According to LAK on r2SCAN geometries, the F-43m phase of GaP with Mg-for-Ga substitution at 6.25% of the Ga positions (doping level 1.5×10²¹ cm⁻³) (neutral dopants in a periodic supercell, undoped r2SCAN lattice parameters, without SOC) (remark: not checked against measurements) has an energy of the conduction valley at L relative to the band edge (undoped host) of 0.234 eV, a change on doping in the energy of the conduction valley at L relative to the band edge of -0.036 eV, an energy of the conduction valley at Γ relative to the band edge (undoped host) of 0.657 eV and a change on doping in the energy of the conduction valley at Γ relative to the band edge of 0.014 eV.

At the HSE06 on r2SCAN geometries level, AlSb (F-43m) with C on 3.12% of the Al sites (5.4×10²⁰ cm⁻³) (periodic array of neutral dopants, at the undoped r2SCAN+rVV10 lattice, no spin-orbit coupling) (remark: not checked against measurements) shows an energy of the conduction valley at L relative to the band edge (undoped host) of 0.191 eV, a change on doping in the energy of the conduction valley at L relative to the band edge of 0.020 eV, an energy of the conduction valley at Γ relative to the band edge (undoped host) of 0.527 eV and a change on doping in the energy of the conduction valley at Γ relative to the band edge of -0.003 eV.

At the TASK on r2SCAN geometries level, antimony-doped ZnTe (F-43m) with a dopant concentration of 5.6×10²⁰ atoms/cm³ (3.12% of the tellurium replaced) (periodic doping, neutral charge state, lattice vectors held at pristine r2SCAN+rVV10 values, SOC off) (remark: not checked against measurements) shows an energy of the conduction valley at L relative to the band edge (undoped host) of 0.259 eV and a change on doping in the energy of the conduction valley at L relative to the band edge of -0.005 eV.

According to r²SCAN, AlSb (F-43m) with Sn on 6.25% of the Al sites (1.1×10²¹ cm⁻³) (periodic array of neutral dopants, at the undoped r2SCAN+rVV10 lattice, no spin-orbit coupling) (remark: not checked against measurements; its carriers are neither clearly free nor bound) has an energy of the conduction valley at L relative to the band edge (undoped host) of 0.229 eV and an energy of the conduction valley at Γ relative to the band edge (undoped host) of 0.626 eV.